With r2SCAN+rVV10, we obtain for a single Ge adatom on Mo(110) a nearest Mo neighbor distance at the minimum-energy binding site of 2.50 Å, an adsorption height at the most stable site, measured from the clean surface's topmost atom of 1.88 Å, a QTAIM (Bader) charge at the minimum-energy site of -0.43 e and an abs(m_s) of the adatom from Hirshfeld partitioning, lowest-energy adsorption site of 0.00 μ_B.